Within HSE06, the (100) surface of YNbSn (space group P4/nmm) (10.4 Å film) (remark: doubtful: it includes the strain energy of another functional's geometry) is found to have a surface energy per unit area of 1.54 J/m^2. UNi3Pt2 (space group No. 44) was studied in PBEsol, where its mean atomic volume equals 14.5 Å³/atom. IrRhCoNi (space group No. 160) was studied in r²SCAN, where its near-Fermi-level density of states (DOS, window half-width ≈ 0.2 eV) equals 1.199 states/eV per atom, its mean magnitude of the group velocity on the Fermi surface equals 3.178 10⁵ m/s, its spin polarisation in the vicinity of the Fermi level equals -20.99 % and its maximum atom-resolved spin moment equals 2.073 μB. Within r²SCAN, Ba2SrReO6 (space group No. 148) is found to have a maximum atom-resolved spin moment of 0.529 μB. The (0001) surface of Nb3W (space group R-3m) (5.6 Å film) was studied in HISS (remark: doubtful), where its near-Fermi-level density of states (DOS, window half-width ≈ 0.2 eV) equals 0.723 states/eV per atom. the Ir2Ni3(10-11) surface (space group No. 166) (thickness t = 9.1 Å) was studied in r²SCAN, where its surface energy per unit area equals 2.61 J/m^2. Within MACE-MPA-0 (machine-learned potential), La replacing Nd in NdBi2O4I (space group No. 123) (1 in every 4 substituted) is found to have a substitution energy of -0.13 eV. the Bi4S5Se(010) surface (space group No. 12) (thickness t = 4.0 Å) was studied in MS1, where its electron affinity χ equals 4.11 eV. The (0001) surface of CoPd (space group R-3m) (8.4 Å film) was studied in LDA, where its net magnetization equals 1.03 μ_B/atom. Within r²SCAN, N replacing O in Ba2LaRhO6 (space group No. 225) (1 in every 18 substituted) is found to have an a-axis length of 8.578 Å, a mean shortest interatomic distance from the doping site of 1.811 Å and a per-atom volume change ΔV/V0 of 0.767 %. K replacing Sr in CsSrBi (space group No. 129) (1 in every 8 substituted) was studied in HSE06 (remark: doubtful), where its calculated largest energy gap near the Fermi level equals 0.962 eV and its net spin magnetization integrated over the cell equals 1 μB. Within r2SCAN+rVV10, GeBi2S4 (space group No. 166) is found to have an E_form of -0.41 eV/atom.